Ba2TaO3N (space group Cmcm) by r²SCAN shifted to the HSE06 gap → coefficient of direct absorption for 589 nm light 4.4 per μm
C12H2AgBr2N4 (space group P-1) by r²SCAN+rVV10 shifted to the HSE06 gap → coefficient of direct absorption for 589 nm light 2.3 per μm
Co2Ti3P6TeO24 (space group R3) by r²SCAN+U shifted to the HSE06 gap → coefficient of direct absorption for 589 nm light 12 per μm
K2P (space group R-3m) by r²SCAN+rVV10 shifted to the HSE06 gap → coefficient of direct absorption for 589 nm light 13 per μm
C6H8N4O2 (space group P2_1/c) by r²SCAN+rVV10 shifted to the HSE06 gap → coefficient of direct absorption for 589 nm light 4.8 per μm
Ba2PbTe3 (space group Immm) by r²SCAN shifted to the HSE06 gap + spin-orbit coupling → coefficient of direct absorption for 589 nm light 23 per μm
Sr2GeP2 (space group P2_1/c) by r²SCAN+rVV10 shifted to the HSE06 gap → coefficient of direct absorption for 589 nm light 21 per μm
Ac2NpN2Te2 (space group C2/m) by r²SCAN+rVV10 shifted to the HSE06 gap → coefficient of direct absorption for 589 nm light 6.9 per μm